Calculated properties

| Compound | System | Method | Remark | Dissociation energy at 0 K [eV] |
|---|---|---|---|---|
| gas-phase dissociation Ru(C2Me2)(CO)3⁺ → Ru(CO)3 + MeC≡CMe⁺ | C2Me2: 2-butyne | ωB97M-V//ωB97X-D3(BJ) | not checked against measurements; far from the other functionals | 4.02 |